Task: estimate the scalar-relativistic r²SCAN result for an isolated system of one neutral copper atom and one neutral ruthenium atom (most stable electronic state found, plus sign indicates excess positive charge on the Ru side).
Answer: dipole moment (1.3 Å apart) 2.68 D, dipole moment (1.4 Å apart) 2.27 D, dipole moment (1.5 Å apart) 1.82 D, dipole moment (1.6 Å apart) 1.32 D, dipole moment (1.8 Å apart) 1.01 D and dipole moment (2 Å apart) 0.82 D